Simulation summary

We ran HSE06 on Zn on B's site beside an adatom of H in free-standing monolayer h-BN (remark: depends on the cell's size; not checked against measurements) and found that its association energy (neutral pair from neutral constituents, energy released on pairing) is 4.34 eV.
We ran HISS on trivalent Si (one dangling bond, neighbors Ge, O and Si) near the interface between SiO₂ and (001)-oriented Si₀.₅Ge₀.₅ epitaxially strained to Si (0.7 Å into the Si0.5Ge0.5 from interface 2, total charge -1, reaction: Si-H + H in a bond of the channel → bare Si + H2) (remark: one path at one site in one model; the bonds that change differ from those named; the products have a lower arrangement; the same calculation in HSE06 missed its lab check) and found that its activation energy for the reverse reaction, Ea,r is 0.25 eV and its energy of the final state relative to the initial state is 1.13 eV.
When a Si vacancy with added H near the interface of nitrided SiO2 on 4H-SiC(11-20) (2.2 Å into the 4H-SiC from interface 1) is calculated with HISS (remark: one site in one model; a metastable level in HSE06; the passivant doesn't stay bonded at the defect; the defect moves or rebonds away from this site; includes a wider rearrangement of the stack; its depth differs with its charge; the same calculation in HSE06 missed its lab check), the E(+2/+1) − EV in terms of the 4H-SiC valence band edge is 1.38 eV.
We ran PBEsol on HSE06 geometries on Cr on Al's site in alpha-Al2O3 [R-3c] (charge +1, spin 1, about C1 symmetry, nucleus: Al with 6 O at 1.85 to 1.96 Å, 3.26 Å from the atom with the most spin, mean of 2 alike) (remark: the isotropic part lacks core polarization) and found that its ²⁷Al Fermi contact coupling A_iso is 6.01 MHz and its b(²⁷Al) = (A∥ − A_iso)/2 is 0.88 MHz.
When the pre-reactive complex in the gas-phase insertion reaction of InCl₃ with GeH₂ to give In(GeH₂Cl)Cl₂ (spin-zero state) is calculated with ωB97X-D3(BJ), the In–Cl separation for the bond that undergoes scission in the reaction is 2.47 angstrom, the In-Cl Mayer bond order (bond broken by the reaction) is 0.55, the r(In–Ge) for the bond made in the reaction is 2.96 angstrom, the Mayer bond order (MBO) of the In–Ge bond created during the reaction is 0.28, the r(Ge–Cl) for the bond made in the reaction is 2.44 angstrom and the Mayer bond order (MBO) of the Ge–Cl bond created during the reaction is 0.58.
We ran HSE06 ΔSCF on a Ga atom (bonded to 4 O at 1.80 to 2.03 Å; 2.8 Å from the defect's centre; 3.5 Å into the amorphous InGaZnO4 from the interface) at an O vacancy with 2 N in place of 2 O beside it (charge +5; spin moment 1 μB; 1.4 Å into the amorphous InGaZnO4 from the interface) in a stack of amorphous SiO2 on amorphous InGaZnO4 (remark: atoms' shifts narrowly missed their lab check; one small model of the interface; the mean of any spin-split line; includes a wider rearrangement of the stack; an unsure alignment; atoms move off their sites; the defect has rebonded away from its first site) and found that its Ga 2p core-level shift with respect to the mean binding energy in the interior of a-InGaZnO₄ without the defect is 1.28 eV.
We ran r²SCAN on an O atom (neighbours Ga at 1.85 Å (which has 4 O), Zn at 2.07 Å (5 O), In at 2.12 Å (4 O); 3.01 Å from the defect) at an O vacancy (charge 0; the missing O was bonded to 3 In and 1 Ga; nearest metals Ga at 1.7 Å, In at 1.9 Å, In at 2.4 Å, In at 2.9 Å and In at 3.5 Å) in In-Ga-Zn oxide (amorphous, 10:1:1 metal atomic ratio) (remark: not checked against measurements; a learned potential made the glass; with the core hole its sign may differ) and found that its initial-state O 1s core-level binding energy shift relative to the O average in the defect-free film is 0.42 eV and its O 1s BE shift (initial state only, same atom, defective minus pristine) is 0.27 eV.
We ran HSE06 on the hydrogen interstitial (H_i) in the vicinity of the interface between HfO₂/SiO₂ and Si₀.₇₅Ge₀.₂₅(001) coherently strained to silicon (1.4 Å into the amorphous SiO2 from interface 4, the lower (001) face of Si0.75Ge0.25 against SiO2, bonded to 1 Si at charge +1, bonded to 1 Si at charge -1) (remark: one site in one model; its rebonding leaves an atom further out short of a bond; this method missed its lab check) and found that its position of the vertical 0 → +1 level above the top of the valence band of Si₀.₇₅Ge₀.₂₅ is 0.05 eV, its Franck-Condon relaxation energy in charge state +1 after the vertical transition from 0 is 0.13 eV and its ΔQ (+1/0) is 3.1 amu^½ Å.
We ran LAK on r²SCAN geometries on β-Ga₂O₃:Lu (C2/m) with [Lu] = 1.6×10²¹ cm⁻³ (4.17% of the Ga sites) (periodically repeated neutral dopants, site with 6 O neighbors and point symmetry m, r2SCAN lattice constants of the pristine host, no SOC) (remark: the same calculation in HSE06 missed its lab check) and found that its theoretical doping-induced band gap change between the host-like band edges is 0.157 eV.
When an O atom (bonded to 3 In; 3.70 Å from the defect) at an O vacancy (charge +2; the missing O was bonded to 3 In; nearest metals In at 2.1 Å, In at 2.1 Å, In at 2.7 Å, Zn at 3.0 Å and In at 3.8 Å) in amorphous In-Zn oxide (In:Zn = 5:1) is calculated with r²SCAN (remark: such values missed their lab check; a learned potential made the glass), the ¹⁷O C_Q is 4.41 MHz and the electric field gradient asymmetry parameter is 0.46.
When the point defect Y_Al in aluminium (Al) [Fm-3m] is calculated with optB86b-vdW on r²SCAN geometries (remark: not checked against measurements), the E_sol(Y) vs. bulk Y is -0.48 eV.
When the point defect Ir_Mo in molybdenum hemicarbide (Mo₂C) [Pbcn] is calculated with r²SCAN (remark: not checked against measurements), the dissolution energy of Ir with elemental bulk Ir and Mo as reference states is 1.19 eV.
When an O atom (bonded to 1 Ga and 2 Zn at 1.78 to 1.95 Å) in In-Ga-Zn oxide (amorphous, 2:3:1 metal atomic ratio) (defect-free, melt-quenched sample 4) is calculated with r²SCAN with semicore states (remark: such values missed their lab check; a learned potential made the glass), the ¹⁷O C_Q is 5.28 MHz.
When the point defect Br_F in orthorhombic yttrium(III) fluoride (4c site, 3 Y and 8 F neighbors at an average distance of 2.63 Å) is calculated with r²SCAN, the closest bromine–yttrium distance, charge state -4 is 2.70 angstrom and the off-centre displacement of the Br atom at charge -4 is 0.34 angstrom.
When a Cl atom (bonded to Zr, and to Hf of the surface) of intact adsorbed ZrCl4 on fluorinated (-111) facet of m-HfO₂ (θ_F = 18.3 nm⁻²) (adsorbate coverage of 0.76 per nm²) is calculated with r²SCAN ΔSCF on r²SCAN+rVV10 geometries (remark: not checked against measurements; the surface is metastable, as it has a lower form; partly dissociated, with a bond stretched by over 18%), the Cl 2p3/2 core-electron binding energy shift (ΔCEBE) relative to Cl bound to Zr in an isolated ZrCl₄ molecule is -1.25 eV, the initial-state contribution to the chlorine 2p3/2 chemical shift from chlorine bonded to zirconium in ZrCl₄ vapour is -0.09 eV and the final-state relaxation contribution to the Cl 2p3/2 chemical shift from chlorine bonded to zirconium in the free ZrCl₄ molecule is -1.16 eV.
We ran r²SCAN+rVV10 on the amorphous phase of GeSe (over 5 supercells of 104 atoms each) (remark: a learned potential made the glass) and found that its density is 4.74 g/cm³.
We ran DD-r²SCAN on the point defect Al_Ge in alpha-quartz germanium(IV) oxide (M_tot = 1 μ_B at q = 0, M_tot = 0 μ_B at q = -1) and found that its ΔQ (0/-1) is 2.76 amu^½ Å and its peak atomic displacement for the 0/-1 charge-state pair is 0.19 angstrom.
We ran r²SCAN on a Zn atom (bonded to 5 O; 3.78 Å from the defect) at an O vacancy holding one H (charge -1; as H on metal; the missing O was bonded to 1 Ga and 2 Zn; nearest metals Ga at 1.6 Å, Zn at 1.7 Å, Zn at 2.3 Å, Zn at 3.1 Å and Zn at 3.2 Å) in In-Ga-Zn oxide (amorphous, 1:1:4 metal atomic ratio) (remark: such values missed their lab check; a learned potential made the glass; metals trap two of the electrons, and in HSE06 such forms are almost never as stable as charge +1) and found that its C_Q (e²qQ/h) of ⁶⁷Zn is -15.3 MHz and its electric field gradient asymmetry parameter is 0.38.
We ran HSE06 ΔSCF on r²SCAN geometries on Bi on Ga's site in zinc-blende GaAs [F-43m] (charge +2, atom: Ga with 4 As at 2.44 to 2.48 Å, 4.1 Å from the defect) (remark: such values missed their lab check, which had only other elements; one k-point can split like atoms by about 0.3 eV) and found that its Ga 2p core-electron binding energy shift (ΔCEBE) relative to the pristine lattice is 0.52 eV.
When the etch step CCl4(g) → CCl3 (near the surface, with no covalent bond to it) + Cl (on 2 In), where the CCl3 is held as a cation (CCl4 breaking its C-Cl bond) on bare bixbyite In2O3(111) (1.78 nm² cell) is calculated with r²SCAN+rVV10, the zero-point energy term ΔZPE in the reaction barrier from the adsorbed state is -0.02 eV, the vibrational zero-point correction to the saddle-point energy relative to the infinitely separated reactants is 0.00 eV, the ZPE correction to the reactant adsorption energy is 0.02 eV and the zero-point energy correction to the reaction energy relative to the separated reactants is 0.01 eV.
We ran HSE06 on r²SCAN geometries on an O atom (bonded to 3 Ga; 2.67 Å from the defect) at an O vacancy with one H 2.4 Å away (charge -1; as H on metal; the missing O was bonded to 4 Ga; the metals nearest to the vacant site are Ga at 1.2 Å, Ga at 1.5 Å, Ga at 3.2 Å, Ga at 3.4 Å and Ga at 3.4 Å) in Ga₂O₃ (amorphous) (remark: such values missed their lab check; a learned potential made the glass; metals trap two of the electrons) and found that its ¹⁷O C_Q is 7.58 MHz.
When W on Ga's site with added H near the interface of amorphous Al2O3 on β-Ga2O3(-201) (distance into β-Ga₂O₃ from interface 1: 2.3 Å) is calculated with HSE06 (remark: one site in one model; the passivant doesn't stay bonded at the defect; its depth differs with its charge; not checked against measurements), the passivation reaction energy (negative if exothermic) exchanging atoms with H2 molecules (Fermi level at mid-gap of β-Ga2O3) is -0.92 eV.
We ran optB88-vdW//rev-vdW-DF2 on the reaction Al(C2H5)(Cp)* → Al(Cp)* + C2H5* on Al/Ru-terminated RuAl(110) (remark: this method puts whole depositions too far uphill; an adsorbate's ring lies on the surface, and has nearly left its metal) and found that its energy change of the surface reaction, each species adsorbed on its own is 0.34 eV.
When interstitial H near the interface of Hf0.5Zr0.5O2/SiO2 on Si(001) (2.3 Å into the amorphous Hf0.5Zr0.5O2 from interface 2, the first interface of SiO2 with Hf0.5Zr0.5O2, bonded to 1 O at charge +1, bonded to 2 Hf at charge -1) is calculated with TASK (remark: one site in one model; includes a wider rearrangement of the stack; the H stays a proton, with its electrons on the stack's own atoms; not converged with the cell's size; the same calculation in HSE06 missed its lab check), the effective correlation energy U (negative for negative-U behavior), charge state 0 is -1.71 eV.